According to MACE-MPA-0 (machine-learned potential), Ba2CoAgC in P4/mmm has a bulk modulus of 44 GPa.

At the r2SCAN+D3(BJ) level, SrGaN in P4/nmm (uniaxial ε_[100] = -3%, ε_⊥ = 0) shows a density of states within about 0.2 eV of the Fermi level of 0.170 states/eV per atom, an energy relative to the unstrained cell of 5.904 meV/atom and a uniaxial stress, positive in tension of -3.531 GPa.

At the HSE06 level, InGaAlP3 in C2221 (on the lattice of InGaAlAs3) shows a computed band gap of 1.77 eV.

According to r2SCAN, MgZn4Te5 in I-4 has a static dielectric constant of 9.8.

According to HSE06, TiPdGeSi in Pmn2_1 has a formation energy of -0.49 eV/atom.

According to PET-OMat-S (machine-learned potential), BaPtZn in P63/mmc (remark: without LO-TO splitting) has a highest zone-center phonon frequency of 166 cm-1.

According to r2SCAN, LiNiP in P4/nmm (lattice parameters set to RhNiP values) has a phonon-limited resistivity at 300 K of 22.4 μΩ cm.

According to PBEsol, CsRb2KH4 in P4/mmm ((001) biaxial strain, ε_∥ = -4.5%, ε_⊥ = 0) has an energy relative to the unstrained cell of 12.63 meV/atom and a mean in-plane stress, positive in tension of -1.909 GPa.

At the r2SCAN+D3(BJ) level, A15 V3Ir in Pm-3n (under biaxial strain of +1.2% in the (111) plane) shows a density of states within about 0.2 eV of the Fermi level of 0.520 states/eV per atom, an energy relative to the unstrained cell of 5.055 meV/atom and a mean in-plane stress, positive in tension of 5.026 GPa.

According to r2SCAN, Nb2Ta4Mo3 in P-3m1 has a phonon-limited resistivity at 300 K of 12.7 μΩ cm.

According to PBEsol+SOC, Ac2O3 in P-3m1 (8 GPa) has a computed smallest direct gap of 3.599 eV.

At the HSEsol level, D019 WCo3 in P63/mmc shows a density of states within about 0.2 eV of the Fermi level of 0.217 states/eV per atom, a spin polarisation near the Fermi level of -11.80 % and a largest spin moment on one atom of 1.108 μB.